{"compound": "Ti(0001) with 0.8 Br/nm² on the terrace", "system": "etch step *TiBr2 + *Br → TiBr3(g) (the Ti is an adatom, and takes Br from the terrace), 1.19 nm² cell", "method": "rev-vdW-DF2//r²SCAN+rVV10", "remark": "not checked against measurements; its electronic state is in doubt; other bonds change too; r2SCAN+rVV10's magnetism here may be an artefact; the open-shell product is less sure", "reaction energy including product desorption [eV]": 5.42, "E_des of the gaseous product [eV]": 5.21, "desorption energy of the gaseous product relative to its most stable adsorbed state found [eV]": 5.06}